ZrHSe (P-6m2) by r²SCAN+rVV10, for the best-conducting or the mean polarisation (remark: above a zero of ε1 at 2.30 eV that is too damped to count) -> lowest plasmon energy for the most conductive or the average polarisation 3.22 eV
ordered Mg0.5Hg0.5 (Pm-3m), wavelength: 633, thickness: 10 by PBE, for the best-conducting or the mean polarisation -> lowest plasmon energy for the most conductive or the average polarisation 8.60 eV
AuSn2P (R-3m) by r²SCAN+rVV10, for the best-conducting or the mean polarisation -> lowest plasmon energy for the most conductive or the average polarisation 15.86 eV
ordered Mg0.2Zn0.8Ag (C2/m) by r²SCAN, for the best-conducting or the mean polarisation -> lowest plasmon energy for the most conductive or the average polarisation 8.62 eV
Ba3Nb2O7 (I4/mmm), wavelength: 633, thickness: 200 by PBEsol, for the best-conducting or the mean polarisation -> lowest plasmon energy for the most conductive or the average polarisation 1.91 eV
BaAu3Ga (P4/nmm) by r²SCAN, for the best-conducting or the mean polarisation (remark: above a zero of ε1 at 1.82 eV that is too damped to count) -> lowest plasmon energy for the most conductive or the average polarisation 10.33 eV
MgSn (P4/mmm), wavelength: 532, thickness: 10 by PBEsol, for the best-conducting or the mean polarisation -> lowest plasmon energy for the most conductive or the average polarisation 12.52 eV
LiScAu2 (Fm-3m) by r²SCAN, for the best-conducting or the mean polarisation (remark: above a zero of ε1 at 3.31 eV that is too damped to count) -> lowest plasmon energy for the most conductive or the average polarisation 10.47 eV
Nb2AlB3 (P6/mmm), wavelength: 633, thickness: 10 by r²SCAN, for the best-conducting or the mean polarisation -> lowest plasmon energy for the most conductive or the average polarisation 22.33 eV
CaMg2Si3 (P6/mmm), wavelength: 250, thickness: 10 by PBEsol, for the best-conducting or the mean polarisation -> lowest plasmon energy for the most conductive or the average polarisation 13.84 eV
Li5Hg2Bi (P4/mmm) by r²SCAN+rVV10, for the best-conducting or the mean polarisation (remark: above a zero of ε1 at 2.71 eV that is too damped to count) -> lowest plasmon energy for the most conductive or the average polarisation 10.48 eV
SrY3Bi4 (Pm-3m) by r²SCAN, for the best-conducting or the mean polarisation -> lowest plasmon energy for the most conductive or the average polarisation 12.43 eV
Zr2SeS2 (C2/m), wavelength: 633, thickness: 200 by PBEsol, for the best-conducting or the mean polarisation (remark: above a zero of ε1 at 1.96 eV that is too damped to count) -> lowest plasmon energy for the most conductive or the average polarisation 19.48 eV
ordered Na3Hg0.5Cd0.5 (Fm-3m) by r²SCAN, for the best-conducting or the mean polarisation -> lowest plasmon energy for the most conductive or the average polarisation 7.07 eV
Nb2SnB (P6_3/mmc) by r²SCAN, for the best-conducting or the mean polarisation -> lowest plasmon energy for the most conductive or the average polarisation 19.09 eV
K2Au (Fm-3m), wavelength: 633, thickness: 10 by PBE, for the best-conducting or the mean polarisation -> lowest plasmon energy for the most conductive or the average polarisation 2.46 eV
Mg2AuIn (F-43m) by r²SCAN, for the best-conducting or the mean polarisation -> lowest plasmon energy for the most conductive or the average polarisation 12.19 eV
CaPdCd (Pnma) by r²SCAN, for the best-conducting or the mean polarisation -> lowest plasmon energy for the most conductive or the average polarisation 10.30 eV
ordered Mg0.5Zn0.5P (P4/mmm) by r²SCAN, for the best-conducting or the mean polarisation -> lowest plasmon energy for the most conductive or the average polarisation 17.61 eV
ScTiN2 (R-3m) by r²SCAN, for the best-conducting or the mean polarisation -> lowest plasmon energy for the most conductive or the average polarisation 2.07 eV
CaAuIn (F-43m), wavelength: 633, thickness: 10 by PBE, for the best-conducting or the mean polarisation -> lowest plasmon energy for the most conductive or the average polarisation 6.45 eV
NiAs-type NiSb by r²SCAN, for the best-conducting or the mean polarisation (remark: above a zero of ε1 at 2.59 eV that is too damped to count) -> lowest plasmon energy for the most conductive or the average polarisation 17.32 eV
Ta2CS2 (P6_3/mmc) by r²SCAN, for the best-conducting or the mean polarisation -> lowest plasmon energy for the most conductive or the average polarisation 0.58 eV
Nb2NS2 (P-3m1) by r²SCAN+rVV10, for the best-conducting or the mean polarisation -> lowest plasmon energy for the most conductive or the average polarisation 8.04 eV
Ni2SiP (Pmn21), wavelength: 633, thickness: 10 by PBEsol, for the best-conducting or the mean polarisation (remark: above a zero of ε1 at 1.60 eV that is too damped to count) -> lowest plasmon energy for the most conductive or the average polarisation 20.68 eV
gamma-TiAl (P4/mmm) by r²SCAN, for the best-conducting or the mean polarisation (remark: above a zero of ε1 at 1.44 eV that is too damped to count) -> lowest plasmon energy for the most conductive or the average polarisation 17.10 eV
LiTiNi2 (Fm-3m), wavelength: 350, thickness: 10 by PBEsol, for the best-conducting or the mean polarisation (remark: above a zero of ε1 at 1.36 eV that is too damped to count) -> lowest plasmon energy for the most conductive or the average polarisation 9.32 eV
BaN2 (Pnma) by r²SCAN+D3, for the best-conducting or the mean polarisation -> lowest plasmon energy for the most conductive or the average polarisation 2.78 eV
KTlGe (P4_2/mmc) by r²SCAN+rVV10, for the best-conducting or the mean polarisation -> lowest plasmon energy for the most conductive or the average polarisation 9.62 eV
RuPtBe2 (Fm-3m) by r²SCAN, for the best-conducting or the mean polarisation (remark: above a zero of ε1 at 2.60 eV that is too damped to count) -> lowest plasmon energy for the most conductive or the average polarisation 23.79 eV
Rb2C6H (P-3m1) by r²SCAN+rVV10, for the best-conducting or the mean polarisation -> lowest plasmon energy for the most conductive or the average polarisation 2.41 eV
Sr2InN (Cmcm) by r²SCAN, for the best-conducting or the mean polarisation -> lowest plasmon energy for the most conductive or the average polarisation 7.47 eV